At the r²SCAN+SOC level, zinc-blende PbS shows an energy difference ΔE vs. the rock salt (B1) structure of 257.8 meV per atom.